{"compound": "formation of [Au(SO4)(OH)]²⁻(aq) and H⁺(aq) from [Au(SO4)(H2O)]⁻(aq)", "system": "ligand, in any protonation state: sulfate", "method": "ωB97M-V/C-PCM//B3LYP-D4 with no outer waters and a literature proton hydration energy", "remark": "the same calculation in ωB97M-V/SMD missed its lab check", "pK_a at 25 °C": 4.1}
{"compound": "amorphous indium gallium zinc oxide with an atomic ratio of In:Ga:Zn = 1:3:6", "system": "In atom (bonded to 5 O; 3.52 Å from the defect) at an O vacancy (charge 0; the missing O was bonded to 3 In and 1 Zn; nearest metals In at 2.0 Å, Zn at 2.4 Å, In at 2.5 Å, In at 2.5 Å and In at 3.0 Å)", "method": "HSE06 on r²SCAN geometries", "remark": "such values missed their lab check, which had only other elements; a learned potential made the glass; it may ionize in a larger cell", "¹¹⁵In quadrupolar coupling constant C_Q [MHz]": -127}
{"compound": "interstitially incorporated Ru in amorphous Y2Si2O7", "system": "charge +4, Fermi level at the gap centre, ⟨lowest-energy site⟩ averaged over the simulation cells", "method": "PBEsol on r²SCAN geometries", "remark": "not checked against measurements; a learned potential made the glass", "E_sol vs. isolated Ru atom [eV]": -2.10}
{"compound": "O interstitial near the SiO2/4H-SiC(1-100) interface", "system": "4H-SiC side of interface 2, 1.8 Å deep, C_1Si_1 in the +2 state, Si_3 in the -2 state", "method": "TASK", "remark": "one site in one model; includes a wider rearrangement of the stack; the defect moves or rebonds away from this site; the same calculation in HSE06 missed its lab check", "effective electron correlation energy, U_eff, of the defect in charge state +1 [eV]": -0.17, "effective electron correlation energy, U_eff, of the defect in charge state 0 [eV]": 5.56, "effective electron correlation energy, U_eff, of the defect in charge state -1 [eV]": -2.73}
{"compound": "reaction Ru(cymene)(chd)* → Ru(cyclo[CH2CHCHCHCHCH])(cymene)* + H* on Ru(0001)", "system": "chd: 1,3-cyclohexadiene, cymene: p-cymene", "method": "harmonic transition-state theory on r²SCAN+rVV10//rev-vdW-DF2", "remark": "the same calculation in rev-vdW-DF2 missed its lab check on barriers; an adsorbate's ring lies on the surface, and has nearly left its metal", "common logarithm of the rate constant of the back reaction in s⁻¹ per site, at 300 °C and unit coverages": -20.2}
{"compound": "4H-SiC(0001), with one OH on each top Si atom", "system": "ordered monolayer of the aminosilane C15H35NOSi (O-H* + R-SiMe2(NMe2) → O-SiMe2R* + HNMe2, R = 11-hydroxyundecyl), 2.44 molecules per nm², 1 per cell", "method": "r²SCAN+rVV10 on rev-vdW-DF2 geometries", "remark": "not checked against measurements; on the hexagonally stacked one of this polytype's two terraces", "energy change per molecule on reaction of the gas with the uncoated surface (negative if energy is released) [eV]": -1.01}
{"compound": "MgO (magnesium oxide)", "space_group": "No. 225", "system": "magnesium-site vanadium, charge state +1, 2 unpaired electrons, free-carrier scattering neglected, defect concentration 1 × 10²⁰ cm⁻³", "method": "PBEsol (partly with r²SCAN force constants) + T-matrix and Boltzmann transport", "remark": "the same calculation in r2SCAN missed its lab check on dopants that give free carriers; the defect's scattering is probably a little low; leaves out scattering by the defect's spin or reorientation; sensitive to a small gap between the defect's levels", "defect contribution to the mean phonon scattering rate at 2 THz [ns⁻¹]": 0.15, "defect contribution to the mean phonon scattering rate at 3 THz [ns⁻¹]": 0.74, "defect contribution to the mean phonon scattering rate at 4 THz [ns⁻¹]": 2.8, "defect contribution to the mean phonon scattering rate at 6 THz [ns⁻¹]": 41, "defect contribution to the mean phonon scattering rate at 8 THz [ns⁻¹]": 56, "defect contribution to the mean phonon scattering rate at 12 THz [ns⁻¹]": 90}
{"compound": "AlN (wurtzite), Y content 25% of all cation sites, Y in alternate (0001) layers only", "system": "σ = 0, Al36Y12N48 cell, lowest unconstrained +P → −P path found for 48 f.u.", "method": "r²SCAN+rVV10", "cell volume per cation at the saddle point [Å3]": 24.53, "c/a ratio at the saddle point": 1.618, "calculated E_gap (at the transition state) [eV]": 3.00}
{"compound": "(0001) surface of β-Si3N4 covered with NH2 (6.0 nm⁻²) and NH (6.0 nm⁻²)", "system": "reaction N-SiH2(SiH3)* + NH3 → N-SiH2(NH2)* + SiH4 (co-reactant's ligand exchange; following N-H* + Si3H8 → N-SiH2(SiH3)* + SiH4; the grafted Si is bonded to one NH of the surface), periodic cell with a 1.50 nm² cross section", "method": "transition-state theory on HSE06-D3(BJ)//r²SCAN+rVV10", "remark": "r2SCAN+rVV10 missed its lab check on barriers", "log10 k for the surface reaction of the adsorbed reactant (k in s⁻¹, 300 °C)": 1.8, "log10 k for the surface reaction of the adsorbed reactant (k in s⁻¹, 400 °C)": 3.2}
{"compound": "gaseous Nb(OH)3", "system": "name: trihydroxoniobium", "method": "binary-encounter-Bethe (BEB) theory on G0W0 levels//ωB97X-D3(BJ)", "remark": "not checked against measurements; a ground state's spin is unsure", "total electron ionization cross section at 50 eV [Å²]": 11.8, "total electron ionization cross section at 70 eV [Å²]": 12.5, "total electron ionization cross section at 100 eV [Å²]": 12.3, "total electron ionization cross section at 200 eV [Å²]": 10.0, "total electron ionization cross section at 500 eV [Å²]": 6.07, "total electron ionization cross section at 1000 eV [Å²]": 3.73}
{"compound": "silicon vacancy with 2 added hydrogen atoms near the interface of HfO2 on silicon(001)", "system": "top interface HfO2/Si(001), no. 1, 3.1 Å on the Si side", "method": "hybrid DFT (HSE06)", "remark": "one site in one model; includes a wider rearrangement of the stack; its rebonding leaves an atom further out short of a bond; not checked against measurements", "E_b relative to 2 isolated H atoms (E_b > 0 if bound), E_F at midgap of Si [eV]": 5.45}
{"compound": "a regular Si-O bond near the interface of amorphous Hf0.5Zr0.5O2 on amorphous SiO2", "system": "1.5 Å into the amorphous SiO2 from interface 1, total charge 0, reaction: Si-O + H2 → Si-H + H-O", "method": "DFT (r2SCAN)", "remark": "one path at one site in one model; only H's modes are counted; not checked against measurements", "change in forward barrier height due to zero-point energy, for hydrogen [eV]": -0.003, "zero-point energy of the transition state minus that of the reactant state, with deuterium [eV]": -0.002, "zero-point contribution to the barrier of the back reaction with hydrogen [eV]": -0.130, "ZPVE correction to the reverse reaction barrier with D [eV]": -0.092, "ZPE correction to ΔE_rxn with ordinary hydrogen (protium) [eV]": 0.127, "reaction ZPE change, products minus reactants, with D [eV]": 0.090}
{"compound": "dimerized Si0.5Ge0.5(100)-(2×1) with all dimer atoms singly capped by fluorine", "system": "etch step F2(g) → F (on a further Ge and a further Si) + F (on the site's neighbour Si), with the surface's Ge-Si parted (the first reaction of F2 near the Ge-Si dimer bond of (*Ge)(*Si)(*SiF)GeF), at a site with one Ge that starts bonded to F at 1.75, Si at 2.40, Si at 2.47 and Ge at 2.44 Å, 1.22 nm² cell", "method": "HSE06-D3(BJ)//r²SCAN+rVV10", "remark": "not checked against measurements; one random arrangement of the alloy", "adsorption energy ΔE_ads of the unreacted species (more negative = more strongly bound) [eV]": 0.00, "energy of the product state with respect to the non-interacting reactants [eV]": -6.37}
{"compound": "In-doped diamond (Fd-3m) with [In] = 2.8×10²¹ cm⁻³ (1.56 at.% on C sites)", "system": "without spin-orbit coupling, periodic arrangement of neutral dopant atoms, undoped bulk r2SCAN cell dimensions", "method": "HSE06 on r²SCAN geometries", "remark": "not checked against measurements; the valence band edge is ill-defined", "calculated mean energy of the lowest majority-channel dopant-induced gap band relative to the valence-band maximum [eV]": 0.16, "calculated lowest majority-spin in-gap impurity band, lower edge relative to the valence band maximum [eV]": -0.15, "calculated upper edge of the lowest majority-spin in-gap impurity band above the VBM [eV]": 1.00, "occupancy of the lowest majority-spin impurity band in the band gap [%]": 100, "indium share of the lowest majority-spin impurity-derived band in the band gap [%]": 26, "fraction on the neighbours of In of the lowest majority-spin impurity band in the gap [%]": 37}
{"compound": "baddeleyite-type hafnia", "system": "complex of hafnium-site yttrium and oxygen-site nitrogen (Y_Hf–N_O), ground-state configuration in each charge state", "method": "hybrid DFT (HSE06)", "remark": "the supercell may bias an open shell's anisotropy; not checked against measurements", "lowest diagonal component of the elastic dipole tensor in its principal axes, for charge state +3 and a Fermi level at the valence band edge (positive if it swells the crystal) [eV]": 9.5, "intermediate principal value of the elastic dipole tensor (positive = expansive) for charge state +3, Fermi level at the VBM [eV]": 18.8, "highest principal component of the elastic dipole tensor, P_max (charge state +3, Fermi level at the valence band maximum, positive for expansion of the host) [eV]": 23.6}
{"compound": "Nb3B4", "space_group": "No. 71", "system": "(111) surface orientation, in-plane transport direction orthogonal to [1-10], no grain boundaries, purely diffuse surface scattering", "method": "r²SCAN + a Boltzmann size-effect model", "remark": "not checked against measurements; its bulk resistivity comes from a calculation that missed its lab check", "resistivity of a 5 nm wide square wire at 295 K [uOhm cm]": 35.2, "resistivity of a 10 nm wide square wire at 295 K [uOhm cm]": 23.1, "resistivity of a 20 nm wide square wire at 295 K [uOhm cm]": 16.9}